Simulation summary

HSE06 predicts that the neutral Vac(Al) defect in Cu5AlP (P4/mmm, #123) (supercell size: 28 atoms) has an electronic DOS in a window of about ±0.4 eV centered on the Fermi energy of 0.236 states/eV per atom.
HISS+SOC gives FrSnAs (10-10) (P63mc, #186) (11.0 Å thick layer) (remark: doubtful: it includes the strain energy of another functional's geometry) a surface energy of 0.46 J/m2.
PET-MAD-S 1.6 (machine-learned potential) gives Ti10B5CSi4 (Pm, #6) an aggregate shear-wave velocity VS of 4.732 km s⁻¹ and a θD from elastic constants of 661.0 K.
HSE06 gives La5AgIn4 (P4/mmm) (remark: doubtful: it includes the strain energy of another functional's geometry) an E_f of -0.56 eV per atom.
PBEsol gives a film, in (100) orientation, of CuAl8 (parent-cubic {110} orientation, thickness of about 8 Å, with replacement of the outermost aluminum by cobalt) a magnetic moment of 0.12 μB per atom.
HISS gives Mg2CdZnO4 (Cm) a calculated largest gap near EF of 3.620 eV and a calculated occupied-unoccupied gap of 3.620 eV.
SOGGA predicts that the neutral Vac(Ir) defect in NbRuIr2 (P4/mmm, #123) (supercell size: 32 atoms) has an electronic DOS in a window of about ±0.4 eV centered on the Fermi energy of 0.766 states/eV per atom.
r2SCAN+SOC predicts that Sc2RuZn4 (100) (P4/nmm, #129) (10.0 Å thick layer) has an electronic DOS in a window of about ±0.2 eV centered on the Fermi energy of 0.324 states/eV per atom.
r²SCAN predicts that the neutral Vac(Mn) defect (3-fold site) in Mn3ZnC2 (P63/mmc, #194) (supercell size: 48 atoms) has an electronic DOS in a window of about ±0.4 eV centered on the Fermi energy of 0.427 states/eV per atom, a degree of spin polarisation around EF of -23.81 %, a total spin magnetic moment of the cell of 53.7 Bohr magnetons and a largest atomic spin magnetic moment of 2.723 Bohr magnetons.
PBEsol gives Fe4Pt5 (110) (I4/mmm, #139) (11.4 Å thick layer) a calculated energy gap of 0.00 eV.
r2SCAN+D3(BJ) predicts that ordered ZrTe0.5Se1.5 (Pmn21, #31) has a crystal density of 5.472 g/cm^3, a mean distance to the closest neighbouring atom of 2.721 Å, an a of 3.850 Å, a length of lattice vector b of 6.639 Å, a c-axis lattice parameter of 12.99 Å and a mean interatomic distance between tellurium and its 3 nearest neighbouring atoms of 2.903 Å.
r²SCAN gives Zr6VSb2 (P31m, #157) an a of 7.764 Å and a c-axis lattice parameter of 3.768 Å.
r2SCAN+SOC gives IrRhIn2 (110) (Fm-3m, #225) (6.8 Å thick layer) a surface energy of 1.25 J/m2.
HISS+SOC predicts that HfPt4S4Se6 (Cm, #8) has an effective mass of electrons of 0.57 m0.
r²SCAN predicts that Ga4AlBN4Bi2 (Cm, #8) has a mean interatomic distance between bismuth and its 4 nearest neighbouring atoms of 2.798 Å.
PET-OMAD-S (machine-learned potential) gives AgIn2AsTe2 (I-4m2, #119) a volume of 31.5 A^3/atom.
r²SCAN predicts that the neutral Al(Ga) defect (site 1 of 5) in Ga5AlAs5Sb (Pm, #6) (24-site supercell, all Δμ = 0 relative to the elemental phases) has a defect formation energy of -0.26 eV.
rMS-RPBEl gives ordered Si0.5Ge0.5 (010) (Pnnm, #58) (H-capped slab of thickness 11.8 Å) (remark: doubtful: it includes the strain energy of another functional's geometry) a surface energy γ relative to the bulk crystal and gas-phase H2 of 0.177 J/m2.
r²SCAN gives As substituting for Sn in K2CdSn (Cmcm) (1 in 8) (remark: doubtful) a total spin magnetic moment of the cell of 0.250 Bohr magnetons and a largest atomic spin magnetic moment of 0.015 Bohr magnetons.
r²SCAN gives the neutral Vac(N) defect (next to 2 Mg, 3 Sc and 1 Ta) in MgSc2TaN4 (P2/m, #10) (supercell size: 32 atoms) a mean outward NN displacement Δr around the defect of 0.070 Å and a maximum host-atom displacement of 0.125 Å.
HSE06 gives a two-dimensional crystal of Ge2Bi2S5 (P-3m1, #164) (2 layers thick) a conduction band minimum below the vacuum level of 5.04 eV.
r2SCAN+rVV10+SOC gives the Si(Ge) defect in CaRh6Ge3Sb (P-6m2, #187) (1-in-9 replacement) an electronic DOS in a window of about ±0.4 eV centered on the Fermi energy of 0.376 states/eV per atom.
r²SCAN gives the Al(Ge) defect (site 5 of 7) in Ge7C5 (Cm, #8) (1-in-21 replacement) a substitution energy of -0.93 eV.
r2SCAN+SOC gives B11 TiAg an electronic DOS in a window of about ±0.4 eV centered on the Fermi energy of 0.518 states/eV per atom.